Simulation summary

crystal; case; method; remark; P 2p core-level binding energy shift from the defect-free crystal [eV]
GaP; N–vacancy defect pair (N_{P}–V_{P}), charge +3, atom: P with 4 Ga at 2.34 to 2.41 Å, 3.8 Å from the defect; PBEsol ΔSCF on r²SCAN geometries; "such values missed their lab check, which had only other elements; one k-point can split like atoms by about 0.3 eV"; 0.91